Calculated properties

According to DD-PBE0 on HSE06 geometries, Ga on Al's site next to Ti on Al's site in wurtzite AlN (P63mc) (charge 0, spin 1/2, about C1 symmetry, nucleus: Al with 4 N at 1.88 to 1.90 Å, 3.0 Å from the atom with the most spin) has a net spin on the atom (in its Voronoi cell) of 0.004 electrons.
At the HSE06 level, a Br substitutional on O in m-HfO₂ (charge 0, spin 1/2, on the O site with 3 Hf at a mean 2.08 Å, about C1 symmetry, nucleus: Hf with 7 O at 2.04 to 2.23 Å, 3.24 Å from the atom with the most spin) shows a net spin on the atom (in its Voronoi cell) of 0.034 electrons and a net d spin on the atom (in its PAW sphere) of 0.033 electrons.
According to DD-PBE0 on HSE06 geometries, a Ca substitutional on Al complexed with a F substitutional on O in α-Al₂O₃ (R3̄c, no. 167) (charge +1, spin 1/2, about C1 symmetry, nucleus: Ca with 5 O at 2.07 to 2.30 Å and 1 F at 2.10 Å, part of the defect, 4.06 Å from the atom with the most spin) has a net spin on the atom (in its Voronoi cell) of 0.013 electrons.
At the PBEsol on HSE06 geometries level, Ru on Sn's site in rutile SnO2 (P42/mnm) (charge 0, spin 1, about D2h symmetry, nucleus: Sn with 6 O at 2.06 to 2.07 Å, 3.19 Å from the atom with the most spin, mean of 2 alike) shows a net spin on the atom (in its Voronoi cell) of -0.006 electrons.
According to r2SCAN on HSE06 geometries, Ir on Si's site in 4H-SiC (P63mc) (4H polytype, charge -1, spin 1, on the hexagonal site of Si, about Cs symmetry, nucleus: C with 3 Si at 1.84 Å and 1 Ir at 2.08 Å, 2.08 Å from the atom with the most spin) (remark: the ground state is unsure) has a net spin on the atom (in its Voronoi cell) of 0.156 electrons.
According to PBEsol on HSE06 geometries, a S substitutional on O in ordered Hf₀.₅Zr₀.₅O₂ (Pc, no. 7) (polar orthorhombic phase, Hf and Zr in alternate (001) planes, charge -1, spin 1/2, on the O site with 1 Hf and 2 Zr at a mean 2.11 Å, about C1 symmetry, nucleus: Hf with 7 O at 2.06 to 2.24 Å, 3.29 Å from the atom with the most spin) has a net spin on the atom (in its Voronoi cell) of 0.029 electrons.
According to r2SCAN on HSE06 geometries, a substitutional Zn dopant complexed with the Cr interstitial in Si (charge +1, spin 3/2, about C3v symmetry, nucleus: Si with 3 Si at 2.36 Å, 1 Zn at 2.55 Å and 1 Cr at 2.61 Å, 2.61 Å from the atom with the most spin, mean of 3 alike) (remark: may be spin-contaminated) has a net spin on the atom (in its Voronoi cell) of -0.064 electrons.
At the HSE06 level, a Mn substitutional on In in InP (charge -1, spin 5/2, about Td symmetry, nucleus: In with 4 P at 2.54 to 2.57 Å, 4.14 Å from the atom with the most spin, mean of 12 alike) shows a net spin on the atom (in its Voronoi cell) of 0.011 electrons, a net s spin on the atom (in its PAW sphere) of 0.004 electrons, a net p spin on the atom (in its PAW sphere) of 0.006 electrons and a net d spin on the atom (in its PAW sphere) of 0.002 electrons.
At the HSE06 level, a Mn substitutional on Si in zinc-blende Si₀.₅Ge₀.₅ (an ordered alloy, charge -2, spin 5/2, about Td symmetry, nucleus: Ge with 3 Si at 2.37 Å and 1 Mn at 2.46 Å, 2.46 Å from the atom with the most spin, mean of 4 alike) shows a net spin on the atom (in its Voronoi cell) of 0.009 electrons, a net s spin on the atom (in its PAW sphere) of -0.009 electrons, a net p spin on the atom (in its PAW sphere) of -0.025 electrons and a net d spin on the atom (in its PAW sphere) of 0.010 electrons.